{"formula": "Fe4Au2Pd", "sg": "Cmmm", "xc": "DFT (PBEsol)", "density of states within about 0.2 eV of the Fermi level [states/eV per atom]": 0.868, "spin polarisation near the Fermi level [%]": -62.87, "largest spin moment on one atom [μB]": 2.675}
{"formula": "RhScGe", "sg": "P-62m", "xc": "DFT (PBEsol)", "density of states within about 0.2 eV of the Fermi level [states/eV per atom]": 0.412}
{"formula": "HfMoO5", "sg": "Amm2", "case": "at 2 GPa", "xc": "MS1", "density of states within about 0.2 eV of the Fermi level [states/eV per atom]": 0.365}
{"formula": "MoTaNb2", "sg": "Fm-3m", "xc": "HSE06 hybrid DFT", "density of states within about 0.2 eV of the Fermi level [states/eV per atom]": 0.879, "mean Fermi velocity [10⁵ m/s]": 7.326}
{"formula": "Ni2Co2GeSi", "sg": "P4mm", "xc": "HISS", "density of states within about 0.2 eV of the Fermi level [states/eV per atom]": 0.301, "spin polarisation near the Fermi level [%]": 25.78, "largest spin moment on one atom [μB]": 1.955}
{"formula": "GaInNb6", "sg": "Pm-3", "case": "uniaxial strain ε = +2.4% along [111]", "xc": "r2SCAN meta-GGA", "remark": "doubtful: the cells may differ in a second way, such as a distortion that only some of them made, so their differences needn't come from the stated change", "density of states within about 0.2 eV of the Fermi level [states/eV per atom]": 1.261, "energy relative to the unstrained cell [meV/atom]": 0.518}
{"formula": "InCd2Sc3", "sg": "P4/mmm", "case": "(100) plane strained biaxially by +1.2%", "xc": "r2SCAN meta-GGA", "density of states within about 0.2 eV of the Fermi level [states/eV per atom]": 0.850, "energy relative to the unstrained cell [meV/atom]": 1.224, "mean in-plane stress, positive in tension [GPa]": 0.815}
{"formula": "RuV5Ge2", "sg": "P-4m2", "case": "uniaxial strain ε = -2.4% along [100]", "xc": "HSE06 hybrid DFT", "density of states within about 0.2 eV of the Fermi level [states/eV per atom]": 0.372, "energy relative to the unstrained cell [meV/atom]": 8.630, "uniaxial stress, positive in tension [GPa]": -9.208}
{"formula": "Ag3SiTe4", "sg": "I-42m", "xc": "r2SCAN meta-GGA", "density of states within about 0.2 eV of the Fermi level [states/eV per atom]": 0.595}
{"formula": "NiCoCeAs2", "sg": "P4/nmm", "case": "-3.6% [110] uniaxial strain, lateral dimensions fixed", "xc": "DFT (PBEsol)", "density of states within about 0.2 eV of the Fermi level [states/eV per atom]": 0.745, "energy relative to the unstrained cell [meV/atom]": 15.59, "uniaxial stress, positive in tension [GPa]": -9.110}
{"formula": "Rh4Cr", "sg": "I4/m", "case": "(001) plane strained biaxially by -2%", "xc": "MS-B86bl", "density of states within about 0.2 eV of the Fermi level [states/eV per atom]": 0.902, "spin polarisation near the Fermi level [%]": 28.03, "largest spin moment on one atom [μB]": 2.466}
{"formula": "Mo4W2Nb", "sg": "C2/m", "xc": "DFT-LDA", "density of states within about 0.2 eV of the Fermi level [states/eV per atom]": 0.499}